We ran MACE-MPA-0 (machine-learned potential) on Al5Cu2Ta [I4/mmm] and found that its Hill shear modulus is 65.44 GPa, its VRH Young's modulus is 170.3 GPa, its C11 is 214.6 GPa, its C12 is 110.4 GPa, its C13 is 112.7 GPa and its C33 is 189.0 GPa.
When Al2Ir2FeMnNb2 [P-4m2] is calculated with GGA-PBEsol, the net magnetic moment μ is 0.11 μ_B/atom.
We ran MACE-MPA-0 (machine-learned potential) on Ag6CaSb2 [P4/mmm] and found that its Hill shear modulus is 8.25 GPa, its VRH Young's modulus is 23.59 GPa, its C11 is 74.22 GPa, its C12 is 34.08 GPa, its C13 is 56.53 GPa and its C33 is 82.77 GPa.
We ran rev-vdW-DF2 on Ti2Hf3Se9Te [P3m1] (P = 4.5 GPa) and found that its computed bandgap is 0.00 eV.
We ran HSE06@PBE on SnCdO2 [Pmn21] and found that its computed smallest valence-to-conduction band gap at the same k-point is 1.608 eV.
We ran PET-MAD-S 1.6 (machine-learned potential) on CdPb2SSe2 [I4mm] (biaxial ε∥ = -0.8%, (001) plane) and found that its mean atomic volume is 26.2 Å³ per atom.
When AuLiRb2H6 [I4/mmm] is calculated with MACE-MPA-0 (machine-learned potential), the E_f is -0.21 eV per atom.
We ran TASK on Sn6Ge2TeSe7 [I4/mmm] and found that its computed bandgap is 0.00 eV.
We ran PBEsol+D3(BJ) on GaCu2Ca [R-3m] and found that its mean density of states in a window of roughly ±0.2 eV centred on EF is 0.414 states/eV per atom and its mean Fermi speed is 7.390 10⁵ m/s.
We ran PET-OMat-S (machine-learned potential) on ZnCu2Al2Se6 [P1] and found that its Hill shear modulus is 15.08 GPa, its VRH Young's modulus is 39.96 GPa, its ν (Hill average) is 0.325, its longitudinal wave velocity of the polycrystalline aggregate is 3.539 km s⁻¹, its isotropic aggregate VS is 1.804 km s⁻¹ and its θD from elastic constants is 210.2 K.
When MnCs2F4 [I4/mmm] is calculated with GGA-PBEsol, the mean atomic volume is 19.3 Å³ per atom.
We ran GGA-PBEsol on Sb5AlN3As3 [P3m1] and found that its mean density of states in a window of roughly ±0.4 eV centred on EF is 0.425 states/eV per atom.